DFT results

When AlPS4 in C2/m is calculated with PET-OMat-S+D3(BJ) (machine-learned potential), the shear modulus (VRH average) is 25.50 GPa, the isotropic Young's modulus in the Voigt–Reuss–Hill (VRH) scheme is 61.36 GPa and the Hill-averaged Poisson ratio is 0.203.
When a neutral Ag vacancy defect (Vac<sub>Ag</sub>) in Nb<sub>2</sub>MoRu<sub>4</sub>Ag in P4/mmm (32-atom cell) is calculated with r2SCAN+SOC, the electronic density of states near the Fermi level (within about 0.4 eV) is 0.699 states/eV per atom.
When a neutral Rh-on-Cu antisite (Rh<sub>Cu</sub>) (site 3 of 3) in RhCu<sub>5</sub> in Cmmm (36-atom cell, Cu-rich) is calculated with PET-OMat-S (machine-learned potential), the defect formation energy is 0.2 eV.
When HgGeSe(100) surface in P2<sub>1</sub>/m (11.8 Å film) is calculated with SCAN+rVV10, the theoretical minimum direct band gap is 0.575 eV.
When Hf<sub>5</sub>TiN<sub>5</sub> in C2/m is calculated with r2SCAN+SOC, the electronic density of states near the Fermi level (within about 0.4 eV) is 0.383 states/eV per atom.
We ran mBEEF on a neutral Ir vacancy defect (Vac<sub>Ir</sub>) in IrRh in Pmmn (32-atom cell) and found that its electronic density of states near the Fermi level (within about 0.4 eV) is 1.079 states/eV per atom.
We ran DFT-HSE06 on a (110)-oriented film of WRu<sub>2</sub>Si (about 8 Å thick (on the ordered crystal's own axes), with Ni for the outermost Ru) and found that its WF is 4.5 eV.
When the (10-10) surface of delafossite CuGaO2 in R-3m (5.1 Å film) is calculated with DFT (LDA) (remark: doubtful: it includes the strain energy of another functional's geometry), the surface energy γ is 1.5 J/m^2.
Measurements on Pd1.5Te2 (alloy) find a band gap of 0 eV (a metal, no gap). We ran r2SCAN+rVV10+SOC on Pd<sub>3</sub>Te<sub>4</sub> in C2/m and found that its theoretical energy gap is 0.0 eV.
We ran MVS on La2Au4AgGe3 in P-4m2 and found that its electronic density of states near the Fermi level (within about 0.4 eV) is 0.391 states/eV per atom.
When an In-for-Sn substitution (In<sub>Sn</sub>) in Ag<sub>2</sub>CuSnS<sub>4</sub> in I-4 (1 in 4) is calculated with DFT-r2SCAN, the electronic density of states near the Fermi level (within about 0.4 eV) is 0.587 states/eV per atom.
When sodium hexachlorozirconate (Na<sub>2</sub>ZrCl<sub>6</sub>) in R-3 is calculated with HSE06+D3(BJ) (remark: doubtful), the electron effective mass is 3.32 mₑ.
We ran DFT-r2SCAN on a (0001)-oriented film of La<sub>2</sub>Pd<sub>6</sub>P (about 11 Å thick (on the ordered crystal's own axes), with Pt for the outermost Pd) (remark: doubtful) and found that its electronic density of states near the Fermi level (within about 0.2 eV) is 0.501 states/eV per atom.
We ran MS-PBEl on Fe<sub>6</sub>AlSi<sub>5</sub>(001) surface in Immm (5.8 Å film) and found that its electronic density of states near the Fermi level (within about 0.2 eV) is 0.519 states/eV per atom, its electron spin polarization in an energy window around E<sub>F</sub> is 3.63 % and its largest on-site spin moment is 1.588 μB.
When a neutral Y vacancy defect (Vac<sub>Y</sub>) in a sheet of Y<sub>2</sub>GeCl<sub>2</sub> (45-atom cell, from the pure elements) is calculated with vdW-DF3-opt1 (remark: doubtful: it includes the strain energy of another functional's geometry), the defect formation energy is 4.6 eV.
When a neutral Rh vacancy defect (Vac<sub>Rh</sub>) in SrRhGa<sub>3</sub> in I4mm (25-atom cell, from the pure elements) is calculated with rev-vdW-DF2 (remark: doubtful: it includes the strain energy of another functional's geometry), the defect formation energy is 1.4 eV.